Calculated properties

Within GGA-PBEsol, the (0 1 0) surface of alpha-vanadium(V) oxide (Pmmn) (5.8 Å thick layer) is found to have a ⟨d_NN⟩ of 1.699 angstrom, a film thickness (nucleus to nucleus) of 4.386 angstrom and a shortest interatomic distance of 1.599 angstrom. A thin film exposing the (001) face of nickel monosilicide (~11 Å thick) was studied in optB86b-vdW, where its work function φ equals 4.58 eV.